First-principles data

MACE-MPA-0 (machine-learned potential) gives Bi₂Br₃LaO₆Sn₃ (space group #8) a modulus of rigidity (Hill average) of 21.25 GPa, a modulus of elasticity (Hill average) of 54.52 GPa, a highest Gamma-point phonon wavenumber of the calculated cell of 473.5 1/cm, an enthalpy of mixing ΔH_mix from the Fmm2 end members LaSnO₂Br and BiSnO₂Br of -5.916 meV atom⁻¹, a VRH Poisson's ratio of 0.283 and a speed of sound (longitudinal, polycrystalline) of 3.255 km/s.